{"formula": "C5 Mo6(110) surface", "sg": "C2/m", "case": "slab thickness = 13.2 Å", "xc": "r2SCAN+SOC", "theoretical band gap [eV]": 0.00}
{"formula": "Ge1 N4 Si1 Sn1", "sg": "Pm", "case": "neutral V_Ge center (site 1 of 2), 28-atom host supercell", "xc": "PBEsol", "mean outward shift of the defect site's first shell of neighbours [Å]": 0.164, "largest shift of a host atom [Å]": 0.401}
{"formula": "Au1 Ge2", "sg": "Fm3̄m", "xc": "PET-MAD-S 1.6 (machine-learned potential)", "energy of formation [eV/atom]": 0.16}
{"formula": "As1 Bi2 Ga3", "sg": "Cm", "case": "neutral Bi_Ga center (next to 2 As and 2 Bi), 30-atom cell, μi = μi(pure element)", "xc": "PBEsol", "defect formation energy [eV]": 1.04}
{"formula": "Al2 As1 In1 P2", "sg": "Cm", "xc": "PBE", "remark": "doubtful", "mean electron mass [m_e]": 0.35}
{"formula": "MgZnO2", "sg": "Cm", "case": "(010) surface, 6.5 Å film", "xc": "PBEsol", "electron affinity [eV]": 3.62}
{"formula": "InSb", "case": "(10-10) film, about 12 Å thick, with Bi for the outermost Sb", "xc": "r2SCAN", "theoretical smallest direct gap [eV]": 0.689}
{"formula": "C6 Hf2 Si3 Ti1", "sg": "P31m", "xc": "PBE", "bulk modulus [GPa]": 168}
{"formula": "AuAg", "sg": "R-3m", "measured": "Ag0.5Au0.5 (alloy, Fm-3m): formation enthalpy -0.95 kcal/mol (solid solution)", "xc": "PBEsol", "remark": "doubtful: it includes the strain energy of another functional's geometry", "energy of formation [eV/atom]": -0.02}
{"formula": "zinc-blende SiGe", "case": "Sb_Ge center, 1 of 16 replaced", "xc": "PBE", "lattice constant a [Å]": 5.624, "mean distance from the doped site to its 4 nearest neighbours [Å]": 2.605, "change in volume per atom [%]": 1.419}
{"formula": "Cu3 Sn1", "case": "(0001)-oriented film, ca. 8 Å thick, outermost tin exchanged for rhodium", "xc": "PBEsol", "remark": "doubtful", "density of states within about 0.2 eV of the Fermi level [states/eV per atom]": 0.338}
{"formula": "Br2 Ca4 I2 Si1", "sg": "P4̄2m", "xc": "PBE", "volume [Å³/atom]": 39.5}